| compound | symmetry | case | theory | remark | result |
|---|---|---|---|---|---|
| monoclinic As2Se3 | P21/c | Bi on Se's site, on the 4e site with 2 As neighbours at a mean 2.45 Å, with the pure elements as reservoirs | r²SCAN+rVV10 with HSE06 band edges | not converged with the cell's size; not checked against measurements | formation energy with Fermi level in mid gap 1.01 eV; most stable charge with Fermi level in mid gap 0.00 e |
| Ga2O3 | R-3c, no. 167 | corundum prototype, [0001] tensile test, uniaxial stress state | DFT (r2SCAN) | past the first instability in r2SCAN | transverse strain (along [2-1-10], at 12.5% tensile strain) -2.3 %; transverse strain (along [2-1-10], at 15% tensile strain) -2.6 %; transverse strain (along [2-1-10], at 17.5% tensile strain) -2.8 %; transverse strain (along [2-1-10], at 20% tensile strain) -2.6 %; transverse strain (along [2-1-10], at 21.2% tensile strain) -2.6 %; transverse strain (along [2-1-10], at 22.5% tensile strain) -2.1 % |
| rhombohedral LaAlO3 | - | Ru interstitial | DFT (r2SCAN) | - | distance from the Ru atom to its nearest neighbour, O (charge +6) 1.83 Å; distance from the Ru atom to its nearest neighbour, O (charge +5) 1.86 Å; distance from the Ru atom to its nearest neighbour, O (charge +4) 1.89 Å; distance from the Ru atom to its nearest neighbour, O (charge +3) 1.90 Å; distance from the Ru atom to its nearest neighbour, O (charge +2) 1.92 Å; distance from the Ru atom to its nearest neighbour, O (charge +1) 2.02 Å |
| HfO2(001) (monoclinic, clean surface) | - | C atom (bonded to 2 H, C and Ga, and to Hf of the surface) of intact adsorbed GaEt3, 0.95 nm⁻² coverage | r²SCAN ΔSCF on r²SCAN+rVV10 geometries | its lab check passed, but had no case like this; the surface is metastable, as it has a lower form | core-level C 1s binding energy (from the vacuum level of the adsorbate-free surface, calibrated to one measured line) 289.27 eV |
| clean (0001) surface of β-Si3N4 | - | O atom (bonded to C; O-C 1.16 Å) of intact adsorbed dicobalt hexacarbonyl tert-butylacetylene, 0.67 nm⁻² coverage | HSE06 ΔSCF on r²SCAN+rVV10 geometries | its lab check passed, but had no case like this; the surface is metastable, as it has a lower form; partly dissociated, with a bond stretched by over 18%; at best metastable, as a reacted form is lower; a bond of the surface opens | core-level O 1s binding energy (from the vacuum level of the adsorbate-free surface, calibrated to one measured line) 537.79 eV |
| bixbyite In2O3 | Ia-3, no. 206 | defect pair of N incorporated on the O sublattice and N incorporated on the O sublattice, charge +3, C2 symmetry, local vibrational mode: the only one, mainly a stretch of N-N | PBEsol at r²SCAN's lattice | its lab check passed, but had no case like this | harmonic wavenumber 1779 cm-1 |
| C | Fd-3m | vanadium (V, which isn't a vacancy) on C's site, net spin 0 μB at charge +1 and 1 μB at charge 0 | DFT (r2SCAN) | such energies were too low in their lab check | vertical emission energy if radiative (electron capture at charge +1) 2.61 eV; vertical photoionization energy (electron release from charge 0) 3.69 eV; vertical emission energy if radiative (hole capture at charge 0) 0.66 eV; vertical photoionization energy (hole release from charge +1) 1.75 eV |
| the aqueous cleavage of the Si-N bond of Si(NH2)2(OH)-NHSiH3 (a cluster model of silicon nitride) by H3PO4 | - | 3 further explicit waters, etchant at 1 mol/L, associative path | DLPNO-CCSD(T)/CBS//B3LYP-D4 plus ωB97M-V/SMD solvation | this method missed its lab check | Gibbs energy of the third intermediate relative to the separated reactants (adduct, 25 °C) -31.6 kJ/mol; Gibbs energy of the fourth transition state relative to the separated reactants (3 H transfers, 25 °C) 11.4 kJ/mol; Gibbs energy of the fourth intermediate relative to the separated reactants (adduct, 25 °C) -44.2 kJ/mol; Gibbs energy of the fifth transition state relative to the separated reactants (Si-N breaks, 25 °C) -13.0 kJ/mol |
| the intermediate in the aqueous cleavage of the Si-Cl bond of Si(SiH3)3-Cl (a cluster model of silicon after a halogen's etch) by HF2⁻ | - | 6 further explicit waters, etchant at 1 mol/L, associative path; at this point: adduct | B3LYP-D4/C-PCM | - | Si-Cl distance (bond to the leaving group) 2.591 Å; Si-F distance (new bond) 1.783 Å; angle between the new bond and the bond to the leaving group 180 degrees |
| non-crystalline Ga-Zn oxide of metal composition Ga:Zn = 2:1 | - | O atom (bonded to 1 Ga and 2 Zn at 1.81 to 1.94 Å), pristine, quenched model 6 | r²SCAN with semicore states | such values missed their lab check; a learned potential made the glass | quadrupole coupling C_Q of ¹⁷O 4.14 MHz |
| TaN | P-6m2 | Br migration by the interstitial mechanism, at rest Br takes a site of N and pushes that atom out, at the highest saddle for diffusion in three dimensions, Br next to 5 N and 5 Ta, host N/Ta displaced off the lattice sites | DFT (r2SCAN) | - | vibrational energy ħω of Br in the fixed host (lower of two modes across the path) 40 meV; vibrational energy ħω of Br in the fixed host (higher of two modes across the path) 45 meV |
| the reaction CF* → C* + F* on Ir(100) | - | - | harmonic transition-state theory on r²SCAN+rVV10//rev-vdW-DF2 | the same calculation in rev-vdW-DF2 missed its lab check on barriers | log10 of the forward rate constant in s⁻¹ (200 °C) -1.5; log10 of the forward rate constant in s⁻¹ (300 °C) 1.1; log10 of the forward rate constant in s⁻¹ (400 °C) 2.9; log10 of the backward rate constant in s⁻¹ (300 °C, per site at unit coverages) -0.5 |
| non-crystalline In-Zn oxide of metal composition In:Zn = 2:1 | - | In atom (neighbours O at 2.12, 2.16, 2.16 and 2.20 Å; H at 1.82 Å; nearest metal In at 3.24 Å; 1.82 Å from the defect) at an O vacancy holding two H (charge 0; as two H on metals; the missing O was bonded to 4 In; nearest metals In at 1.7 Å, In at 2.4 Å, In at 2.4 Å, In at 2.8 Å and Zn at 3.7 Å) | HSE06 on r²SCAN geometries | such values missed their lab check, which had only other elements; a learned potential made the glass; includes a lasting rearrangement of the glass | quadrupole coupling C_Q of ¹¹⁵In 204 MHz; field-gradient asymmetry η 0.66 |
| pristine Mo(110) | - | Co atom (bonded to 5 C, and to Mo of the surface) of intact adsorbed dicobalt hexacarbonyl tert-butylacetylene, 0.65 nm⁻² coverage | RPBE ΔSCF on r²SCAN+rVV10 geometries | its lab check passed, but had no case like this; partly dissociated, with a bond stretched by over 18%; its calibration, in a metal, may not carry over; less sure for a transition metal in a compound | core-level Co 2p3/2 binding energy (from the Fermi level, calibrated to one measured line) 779.30 eV |
| reaction Rh(MeCp)(chd)* → Rh(cyclo[C(CH2)CHCHCHCH])(chd)* + H* on Rh(100) | - | chd: 1,3-cyclohexadiene | harmonic transition-state theory on optB88-vdW//rev-vdW-DF2 | the same calculation in rev-vdW-DF2 missed its lab check on barriers; an adsorbate's ring lies on the surface, and has nearly left its metal | log10 of the backward rate constant in s⁻¹ (300 °C, per site at unit coverages) -16.8 |
| the reaction SiCl2F* → SiClF* + Cl* on Si/Ti-terminated C54-TiSi2(131) (axes a < b < c) | - | - | harmonic transition-state theory on r²SCAN+rVV10//rev-vdW-DF2 | the same calculation in rev-vdW-DF2 missed its lab check on barriers | log10 of the forward rate constant in s⁻¹ (200 °C) 11.6; log10 of the forward rate constant in s⁻¹ (300 °C) 11.8; log10 of the forward rate constant in s⁻¹ (400 °C) 12.0; log10 of the backward rate constant in s⁻¹ (300 °C, per site at unit coverages) 3.5 |
| hydroxylated α-cristobalite SiO2(101) (single silanols, 4.9 OH/nm²) | - | band of the skeletal bend at C bonded to three C and Ru (mixed with the symmetric Ru-C stretch of C bonded to three C and Ru; C-C stretch of CH3 bonded to C; the 2nd highest in wavenumber of 4 such; one mode per cell) at the reacting site after the step O-H* + Ru(EtCp)(dmpd) → O-Ru(dmpd)* + EtCpH (dmpd = 2,4-dimethylpentadienyl), slab model with a cell area of 1.6 nm² | r²SCAN+rVV10 | such values missed their lab check in r2SCAN+rVV10; the product may have lower forms | harmonic wavenumber 616 cm-1; harmonic wavenumber with D in place of H 551 cm-1 |
| amorphous In-Ga oxide (In:Ga = 1:1) | - | O atom (bonded to 3 In and 1 Ga; 3.20 Å from the defect) at interstitial H (charge +1; as a hydroxyl; nearest metals Ga at 2.4 Å, Ga at 2.5 Å, In at 2.6 Å, In at 2.6 Å and In at 2.7 Å) | LAK on r²SCAN geometries | such values missed their lab check; a learned potential made the glass | quadrupole coupling C_Q of ¹⁷O -3.12 MHz |
| MgO(111) bearing 13.1 bridging OH per nm² | - | band of the umbrella of CH3 bonded to N (6 modes per cell) at the reacting site after the step O-H* + Hf(NMe2)4 → O-Hf(NMe2)3* + HNMe2, slab model with a cell area of 0.9 nm² | rev-vdW-DF2 | such values missed their lab check in r2SCAN+rVV10; the product may have lower forms | harmonic wavenumber (intensity-weighted mean) 1385 cm-1 |
| diffusion of the pair of substitutional Cl and a vacancy on Al sites along the Σ5 (310)[001] symmetric tilt grain boundary in CsCl-type NiAl | - | - | DFT (r2SCAN) | not checked against measurements | segregation energy from the same defect in bulk NiAl (negative if bound) -2.39 eV |
| TiN(111), with a full layer of NH in the places of the next N | - | surface N atom (bonded to 3 Ti, and to Mg of the adsorbate; level with the adsorbate-free surface's top heavy atom) beside the adsorbed product of the step N-H* + MgCp2 → N-Mg(C5H5)* + CpH, coverage 1.08 per nm² | r²SCAN+rVV10 | an idealized termination; the product may have lower forms | shortest bond length N-Ti 1.92 Å; longest bond length N-Ti 1.99 Å; bond length N-Mg (to the adsorbate) 2.07 Å |
| clean Si(001)-2×1 | - | band of the symmetric Si-C stretch of C bonded to four Si (mixed with the motion of the slab's own bonds; skeletal bend at C bonded to four Si; one mode per cell) at the reacting site after the step SiH2Cl2(g) → SiHCl2* + H* (at the two atoms of one dimer (bare Si and bare C)), 2.4 nm² cell | DFT-PBEsol | not checked against measurements; the product may have lower forms | infrared intensity (per cell, field normal to the surface) 0.0 km/mol |
| Me-amd ligand loss from AlH2(Me-amd)* to give AlH2* and Me-amd* on the (111) surface of copper | - | Me-amd: N,N'-dimethylacetamidinate | r²SCAN+rVV10//rev-vdW-DF2 | the same calculation in rev-vdW-DF2 missed its lab check; DFT didn't follow the whole path | activation barrier from the adsorbed reactant 0.63 eV |
| gas-phase WF5(NiPr2) fragmentation yielding WF5 and NiPr2 | - | - | PBE0-D3(BJ)//ωB97X-D3(BJ) | not checked against measurements | bond dissociation energy at 0 K 2.97 eV |
| GaN (wurtzite), Zn content 16.7% and Ge content 16.7% of cation sites | - | unstressed, disorder represented by a single Ga32Zn8Ge8N48 quasirandom cell | HSE06 on r²SCAN+rVV10 geometries | this method missed its lab check | calculated band gap (counting any defect levels) 2.17 eV |
| Mg at the Ru(0001)/TiN(111) coincidence interface with N-terminated TiN | - | 1 solute per 1.01 nm², 16:13 surface unit cell match, twist angle 13.9°, TiN strain 0.3% and 0.3% | DFT (r2SCAN) | not checked against measurements; an idealized interface, with no sites tried inside the TiN | segregation energy from a substitutional site in bulk Ru (negative if bound) (most stable site) -2.14 eV |
| dissociation of adsorbed CH2NH2 into adsorbed CH2NH and H on the Al/Ru-terminated RuAl(110) surface | - | - | RPBE//rev-vdW-DF2 | not checked against measurements | reaction energy (each species adsorbed separately) -0.25 eV |
| alpha-Al2O3 | R-3c, no. 167 | Os incorporated on the Al sublattice, charge +3, spin 1, about C1 symmetry, nucleus: O with 1 Os at 1.83 Å and 3 Al at 1.93 to 2.17 Å, 1.83 Å from the atom with the most spin | r²SCAN on HSE06 geometries | the sign means little, as η is near 1 | quadrupole coupling eQVzz/h of ¹⁷O -2.66 MHz |
| amorphous InGaZnO_x (In/Ga/Zn molar ratio 2/3/1) | - | Ga atom (bonded to 4 O; to 5 O without the defect; 2.31 Å from the defect) at an O vacancy (charge +2; the missing O was bonded to 1 In and 2 Ga; nearest metals Ga at 1.9 Å, Ga at 2.3 Å, In at 2.5 Å, In at 3.0 Å and Ga at 3.2 Å) | DFT (r2SCAN) | such values missed their lab check; a learned potential made the glass | quadrupole coupling C_Q of ⁷¹Ga 16.0 MHz; field-gradient asymmetry η 0.63 |
| Os2Al3 | I4/mmm, no. 139 | defect pair of the O interstitial and an Al vacancy, empty 2a site of the Al sublattice | DFT (r2SCAN) | only metastable, as the same atoms are lower as a pair | relaxation volume (245-site supercell) 1.2 Å³; distance from the defect atom to the nearest Al atom 1.82 Å; distance from the O defect atom to the center of the vacant site 1.60 Å; Bader charge of the O defect atom -1.27 e |
| MoN | Pnma, no. 62 | Ge impurity, rich limits from the elemental reference phases or the onset of spontaneous vacancy formation, neglecting secondary compound phases | RPBE on r²SCAN geometries | the same calculation in r2SCAN missed its lab check; the perfect host can distort, which makes this less sure; this route is in doubt | equilibrium activation energy of diffusion by Mo vacancies, from its most stable site (Mo-rich) 2.34 eV; equilibrium activation energy of diffusion by Mo vacancies, from its most stable site (N-rich) 1.90 eV |
| rutile TiO2 | - | vanadium incorporated on the Ti sublattice, total spin moment of 1 μB in the 0 charge state and 2 μB in the -1 charge state | hybrid DFT (HSE06) | depends on the cell's size; the host also self-traps holes; such values missed their lab check | emission width at 0 K (hole capture at charge -1) 0.43 eV |